## magnesium zinc oxide Mg3ZnO4 (space group C2/m)
DD-r2SCANH results
calculated E_gap: 6.83 eV

## rubidium indium scandium sulfide Rb2InScS4 (space group P2/m)
HSE06 hybrid DFT results
calculated E_gap: 2.40 eV

## hafnium tin sulfide HfSn2S6 (space group R-3), at 2 GPa
HSE06+D3(BJ) results
calculated E_gap: 1.20 eV

## Ti2Ag2InGa intermetallic (space group P-6m2)
r2SCAN meta-GGA results
calculated E_gap: 0.00 eV